DFT results

formula	case	functional	remark	log10 of the rate constant of crossing the barrier in s⁻¹ (from the adsorbed state, 25 °C)	log10 of the rate constant of crossing the barrier in s⁻¹ (from the adsorbed state, 250 °C)	log10 of the rate constant of crossing the barrier in s⁻¹ (from the adsorbed state, 600 °C)
α-cristobalite SiO₂(101) at 4.9 Si-H groups/nm²	etch step (*O)3SiH + HF(g) + H2O(g) → (*O)2SiHF + *OH + H2O(g) (HF breaking the Si-O back bond, with H2O as the proton's relay), 1.63 nm² surface cell	transition-state theory on HSE06-D3(BJ)//r²SCAN+rVV10	r2SCAN+rVV10 missed its lab check on barriers	-4.4	1.9	5.2